Computed values

When N-doped Cu Σ5 (310)[001] symmetric tilt grain boundary (fcc) (solute swapped for a Cu atom 1.0 Å from the plane of the boundary, one per 0.81 nm² of boundary area) is calculated with DFT-r2SCAN (remark: this method missed its lab check; the solute relaxes over 1 Å off that site), the segregation energy from an interstitial site in bulk Cu (negative if bound) is -0.14 eV.